First-principles data

## Sn3(PO4)2 (P2_1/c), (0 0 1) slab, top layer Sn, then O
r²SCAN results
surface energy σ: 0.2 J/m2

## Zr5TaN6 (C2/m), (131) surface, ending in Zr5TaN6 over Zr5TaN6
r²SCAN results
surface energy σ: 1.5 J/m2

## SrLuCuSe3 (Cmcm), (0 0 1) slab, top layer half a plane of SrCuSe, then Se
r²SCAN results
surface energy σ: 0.6 J/m2

## NaHSeO4 (P21/c), (011) surface, ending in O over O and O
r²SCAN results
surface energy σ: 0.2 J/m2

## K2NdP2S7 (P2_1/c), (0 0 1) slab, top layer S, then S and K
r²SCAN+rVV10 results
surface energy σ: 0.5 J/m2

## NbAs2 (C2/m), (1 0 -1) slab, top layer As, then As and Nb
r²SCAN results
surface energy σ: 1.1 J/m2

## Ag2SeO4 (Fddd), (1 1 1) slab, top layer Ag, then O
r²SCAN results
surface energy σ: 0.3 J/m2

## GaNb3O9 (Pmc2_1), (2 1 0) slab, top layer 2 O, then O
r²SCAN results
surface energy σ: 0.7 J/m2

## Sr2NBr (R-3m), (10-14) slab, top layer Sr, then NBr
r²SCAN results
surface energy σ: 0.4 J/m2

## BaAl2Si3O4N4 (Cmc2_1), (1 1 0) slab, top layer Ba, then N
r²SCAN results
surface energy σ: 1.6 J/m2

## PbSb2Te4 (R-3m), (10-110) slab, top layer Te, then Sb
r²SCAN+rVV10 results
surface energy σ: 0.3 J/m2

## ZrAuZn4 (P6/mmm), (10-10) slab, top layer 2 Zn, then ZrAu
r²SCAN results
surface energy σ: 1.4 J/m2